monoclinic Hg2Ge2PAs3 [C2] (+1% biaxial strain in the (001) plane) was studied in SG4, where its volume equals 25 Å³/atom.

Within DFT (LDA), tetragonal V3NbMn2 [P4/mmm] is found to have a calculated band gap of 0.0 eV.

Within SevenNet-0+D3(BJ) (machine-learned potential), orthorhombic HoSCl [Pmmn] (-0.75% uniaxial strain along [001]) is found to have an energy relative to the unstrained cell of 0.114 meV/atom and a uniaxial stress, positive in tension of -0.200 GPa.

Within HSE06+D3, orthorhombic sulfurous anhydride [Aea2] (-1% uniaxial strain along [010]) is found to have a mean electron effective mass of 2.75 m_e.

Within r²SCAN+rVV10, rhombohedral VNi [R-3m] is found to have a volume of 12 Å³/atom.

monoclinic AlGaNb2O8 [Cm] (+1% uniaxial strain along [001]) was studied in DFT-r2SCAN, where its energy relative to the unstrained cell equals 0.808 meV/atom and its uniaxial stress, positive in tension equals 2.296 GPa.

Within DFT-HSE06, monoclinic NbTiSn2Se8 [C2/m] is found to have a calculated band gap of 0.0 eV.

PtN2 [Pa-3] (+1.5% uniaxial strain along [001], other dimensions held) was studied in LAK (remark: doubtful), where its mean electron effective mass equals 0.57 m_e.

orthorhombic BaCa2Sn [Cmcm] (-0.8% biaxial strain in the (001) plane) was studied in BEEF-vdW, where its density of states within about 0.2 eV of the Fermi level equals 0.570 states/eV per atom.

Within DFT-PBEsol, tetragonal Na2HI [P4/mmm] is found to have a calculated smallest direct gap of 2.928 eV.

SnGe11 [C222] was studied in MS-PBEl, where its density of states within about 0.4 eV of the Fermi level equals 0.033 states/eV per atom.

tetragonal CrCo2PtN [P4/mmm] was studied in DFT-r2SCAN, where its density of states within about 0.2 eV of the Fermi level equals 0.736 states/eV per atom, its spin polarisation near the Fermi level equals -12.89 % and its largest spin moment on one atom equals 2.712 μB.

rhombohedral LiBi2NbO6 [R3] was studied in MACE-MPA-0 (machine-learned potential), where its elastic constant C44 equals 21.61 GPa, its Poisson's ratio (Hill average) equals 0.288, its longitudinal speed of sound in a polycrystal equals 3.428 km/s, its transverse speed of sound in a polycrystal equals 1.869 km/s and its elastic Debye temperature equals 256.4 K.

Within DFT-HSE06, orthorhombic gallium orthovanadate [Pnc2] is found to have a calculated band gap of 3.6 eV.

rhombohedral SnSi3O6 [R3] was studied in SCAN, where its mean electron effective mass equals 1.39 m_e.

monoclinic perchlorobenzene [P21/c] was studied in HSE06+D3(BJ), where its mean electron effective mass equals 0.73 m_e.